First-principles data

[DFT (PBE)] TaFe₂ (P6₃/mmc): magnetic moment = 0.73 μB/atom